First-principles data

1. OH-terminated anatase TiO2(001) with 4.7 terminal OH groups per nm², reaction OH* + EtSH → SEt* + H2O (surface group's replacement), 1.28 nm² cell: r2SCAN+rVV10 H-O distance at the transition state (a bond that the reaction forms) 1.31 Å, Ti-S distance at the transition state (a bond that the reaction forms) 2.49 Å, S-H distance at the transition state (a bond that the reaction breaks) 1.56 Å, Ti-O distance at the transition state (a bond that the reaction breaks) 2.41 Å, lower bound on the transition state's imaginary frequency 745 cm-1
2. SiCl3CH3* → SiCl2CH3* + Cl* on the Si-terminated (10-11) surface of hexagonal MoSi2: harmonic transition-state theory on optB88-vdW//rev-vdW-DF2 (remark: the same calculation in rev-vdW-DF2 missed its lab check on barriers) log10 of the forward rate constant in s⁻¹ (200 °C) 2.2, log10 of the forward rate constant in s⁻¹ (300 °C) 4.0, log10 of the forward rate constant in s⁻¹ (400 °C) 5.2, log10 of the backward rate constant in s⁻¹ (300 °C, per site at unit coverages) -0.9, log10 of the reaction probability per collision from the gas (300 °C) -7.4